DFT results

Q: What does PBE0-D3(BJ)/SMD//B3LYP-D4 give for the reaction Sn(CH3)(OH)2-OSn(OH)2CH3 + HF (aqueous Sn–O cleavage, tin-oxo resist cluster model) (3 further explicit waters, etchant at 1 mol/L, a path on which the metal first binds the new group) (remark: this method missed its lab check; includes the metal's uptake of water; the metal may hold too few waters; forms with a further bridge, which can be much lower, were left out)?
A: The Gibbs free energy of the reactant complex relative to the separated reactants at 25 °C is -6.0 kJ/mol, the G_rel of the 1st TS (forming Sn–F bond, 25 °C, zero at separated reactants) is -3.0 kJ/mol, the G(first intermediate) − G(separated reactants) at 25 °C (intermediate with the bond intact and a new non-water group on the metal) is -32.3 kJ/mol, the free energy at 25 °C of the second activated complex (2 hydrogen transfers) relative to the sum of the individual reactant free energies is 1.6 kJ/mol, the G(INT2) − G(separated reactants) at 25 °C (bond intact, new non-aqua ligand on the metal) is -36.1 kJ/mol and the ΔG‡ of TS3 (step with 3 H transfers) with respect to the separated reactants at 25 °C is -0.9 kJ/mol.

Task: estimate the PBE0-D3(BJ)/SMD//B3LYP-D4 result for the aqueous In(OH)2(H2O)-OIn(OH)2(H2O) + HCl reaction (In–O cleavage, In2O3 cluster model) (3 further explicit waters, etchant at 1 mol/L, its parts already together, a path on which the metal first binds the new group) (remark: this method missed its lab check; includes the metal's uptake of water; the metal may hold too few waters; forms with a further bridge, which can be much lower, were left out).
Answer: Gibbs free energy of the reactant complex relative to the separated reactants at 25 °C -71.7 kJ/mol, G_rel of the 1st TS (forming In–Cl bond, 25 °C, zero at separated reactants) -61.3 kJ/mol, relative free energy of the pre-cleavage intermediate carrying a new non-aqua ligand on the metal (25 °C, sum of isolated reactants set to zero) -95.9 kJ/mol, Gibbs free energy of TS2 (In–O bond cleavage with H transfer) relative to the separated reactants at 25 °C -67.2 kJ/mol and product-complex free energy at 25 °C, referenced to the free reactants -80.6 kJ/mol

Q: What does ωB97M-V/C-PCM//B3LYP-D4 give for the breaking of the Si-N bond by NH2O⁻(aq) in SiN_x modeled as the cluster Si(NH2)2(OH)-NHSiH3 (3 further explicit waters, etchant at 1 mol/L, associative path) (remark: this method missed its lab check)?
A: The Gibbs free energy of the reactant complex relative to the separated reactants at 25 °C is -14.0 kJ/mol, the G_rel of the 1st TS (forming Si–O bond, 25 °C, zero at separated reactants) is 36.6 kJ/mol, the free energy of intermediate 1 (adduct) at 25 °C with respect to the separated reactants is 14.1 kJ/mol, the free energy of the hydrogen-transfer transition state TS2 with respect to the isolated reactants at 25 °C is 51.0 kJ/mol, the ΔG(IM2) relative to isolated reactants (adduct, T = 25 °C) is 46.4 kJ/mol and the product-complex free energy at 25 °C, referenced to the free reactants is -26.1 kJ/mol.

Task: estimate the ωB97M-V/SMD//B3LYP-D4 result for the aqueous cleavage of the Si-Si bond of SiH2(OH)-Si(SiH3)3 (a cluster model of silicon) by HF (3 further explicit waters, etchant at 1 mol/L, associative path) (remark: this method missed its lab check).
Answer: Gibbs free energy of the reactant complex relative to the separated reactants at 25 °C 19.3 kJ/mol, free energy of TS1 with respect to the isolated reactants at 25 °C (Si–F formation with 2 H transfers) 52.6 kJ/mol, free energy of intermediate 1 (adduct) at 25 °C with respect to the separated reactants 48.2 kJ/mol, Gibbs free energy of the second intermediate (bond cleaved, new group on the central atom) relative to the separated reactants at 25 °C 38.7 kJ/mol and product-complex free energy at 25 °C, referenced to the free reactants -86.0 kJ/mol